We ran hybrid DFT (HSE06) on Cl4 Se1 Te3 Zr2 (space group Cm) (strained +3% in shear between [100] and [010]) (remark: without LO-TO splitting) and found that its ω_max(Γ) is 288 cm^-1.

When ordered ZnS0.8Te0.2 (space group P3m1) (-3% strain applied along the [1-100] axis) is calculated with Stillinger-Weber (force field) (remark: without LO-TO splitting), the ω_max(Γ) is 459 cm^-1.